DFT results

When Nd3Ni7B2 (space group P63/mmc) is calculated with r2SCAN, the heat of formation is -0.38 eV atom⁻¹. When GaHg<sub>2</sub>Ta<sub>4</sub>C<sub>2</sub> (space group P6<sub>3</sub>/mmc) is calculated with r2SCAN, the surface energy weighted by Wulff facet area fractions is 1.25 J/m^2, the largest {hkl} Wulff area fraction is 53 %, the flatness of the equilibrium crystal shape is 2.22, the elongation of the Wulff polyhedron is 1, the sphericity (Wulff construction) is 0.79 and the E<sub>f</sub> of a 5 nm nanoparticle is -0.223 eV atom⁻¹. When GaBeSiN<sub>3</sub> (space group Pna2<sub>1</sub>) is calculated with a calculation of effective masses (r²SCAN on HSE06's structure, without spin-orbit coupling), the energy separation between the CBM and the opposite-spin conduction band edge is 0.00 eV, the vertical energy gap from the conduction band edge to the next band up is 0.78 eV, the minimum splitting between the top two valence bands near the VBM is 0.00 eV, the hole effective mass in the lightest direction is 1.20 m_0, the largest principal effective mass of holes is 3.84 m_0 and the energy separation between the VBM and the opposite-spin valence band edge is 0.00 eV. We ran r²SCAN+rVV10 on PdMg<sub>2</sub>GeO<sub>6</sub> (space group R3) and found that its shear modulus is 97 GPa and its elastic modulus is 247 GPa. When SnTe (space group Pnma) is calculated with HSE06, the calculated direct band gap is 0.93 eV and the calculated SOC-corrected band gap is 0.37 eV. As measured, SnTe (Fm-3m) has a band gap of 0.18 eV. As measured, SnTe (NaCl type, Fm-3m) has a band gap of 0.18 eV (at L). When Zr<sub>12</sub>As<sub>13</sub> (space group P2/m) is calculated with r2SCAN, the ρ is 6.47 g/cm3, the ΔE vs. competing phases is 41 meV/atom, the atomization energy per atom is 5.47 eV atom⁻¹ and the density of states at the Fermi level is 0.39 per eV per atom. We ran r2SCAN on the (01-15) surface of Hf3Zr9O4 (space group R32) and found that its surface energy per unit area is 2.11 J/m^2. When TaNb5C6 (space group C2/m) is calculated with r2SCAN, the net magnetization is 0.00 Bohr magnetons per atom.